{"formula": "orthorhombic Ta5Pd", "sg": "Cmmm, no. 65", "xc": "MACE-MPA-0 (machine-learned potential)", "K0 [GPa]": 209}
{"formula": "orthorhombic Pd3Se2", "sg": "Cmcm, no. 63", "xc": "MACE-MPA-0 (machine-learned potential)", "K0 [GPa]": 97}
{"formula": "orthorhombic Ba2SrMgSi2", "sg": "Pmc2_1, no. 26", "xc": "r²SCAN", "K0 [GPa]": 32}
{"formula": "Li2Y2IBr7", "sg": "Cm", "xc": "PET-MAD-S 1.6+D3(BJ) (machine-learned potential)", "K0 [GPa]": 14}
{"formula": "hexagonal Nb2V3Rh", "sg": "P6_3/mmc, no. 194", "xc": "GGA-PBEsol", "K0 [GPa]": 219}
{"formula": "monoclinic Sc2Pb3Ge", "sg": "Pm, no. 6", "xc": "r²SCAN", "K0 [GPa]": 62}
{"formula": "RuPdP", "sg": "F-43m", "xc": "MACE-MPA-0 (machine-learned potential)", "K0 [GPa]": 206}
{"formula": "trigonal Nb3TiC2Ge2", "sg": "P3m1, no. 156", "xc": "SevenNet-l3i5 (machine-learned potential)", "K0 [GPa]": 156}
{"formula": "orthorhombic BaPbTiSnO6", "sg": "Pmmm, no. 47", "xc": "SevenNet-l3i5+D3(BJ) (machine-learned potential)", "K0 [GPa]": 159}
{"formula": "Y2Au2ZnHg2", "sg": "Cm", "xc": "PET-MAD-S 1.6 (machine-learned potential)", "K0 [GPa]": 81}
{"formula": "monoclinic ordered Hf0.5Zr0.5S0.5Se1.5", "sg": "Cm, no. 8", "xc": "PET-MAD-S 1.6+D3(BJ) (machine-learned potential)", "K0 [GPa]": 35}
{"formula": "orthorhombic Sr3ZnIn", "sg": "Cmcm, no. 63", "xc": "GGA-PBEsol", "K0 [GPa]": 23}